First-principles data

a-InGaZnO (In:Ga:Zn = 3:1:1), O atom (bonded to 1 In and 2 Ga; to 2 In and 2 Ga without the defect; 2.99 Å from the defect) at an O vacancy holding two H (charge 0; as two H on metals; the missing O was bonded to 2 In and 1 Ga; nearest metals In at 1.8 Å, Ga at 2.0 Å, In at 2.9 Å, Zn at 3.1 Å and In at 3.3 Å)
functional: DFT-r2SCAN
remark: such values missed their lab check; a learned potential made the glass; includes a lasting rearrangement of the glass
oxygen-17 quadrupolar coupling C_Q: 5.25 MHz
asymmetry parameter η of the electric field gradient tensor: 0.33

antipolar Pbca phase of Hf0.5Zr0.5O2 with 3.12% of anion sites occupied by N and 1.56% of O sites left vacant for charge compensation, film constrained in plane to the (111) net of the polar phase, biaxially strained by -2%, own lowest-energy orientation, alloy modeled by one Hf16Zr16O61N2 SQS
functional: HSE06 on r2SCAN+rVV10 geometries
remark: not checked against measurements
HOMO energy relative to the polar Pca2_1 film, anion-aligned: 0.07 eV
CBM position referenced to the CBM of the polar Pca21 film, using anion alignment: 0.09 eV